## Mg2RuIn [P6_3/mmc]
r2SCAN meta-GGA results
mass density: 5.691 g/cm³
mean distance to the closest neighbouring atom: 2.697 Å
a: 4.615 Å
c lattice constant: 8.368 Å
average nearest-neighbor distance at the 3-coordinate In site: 2.664 Å

## Ta2Mn3Ge [R-3m], parallel (FM) spin order
AM05 results
magnetic moment per atom: 0.47 μB/atom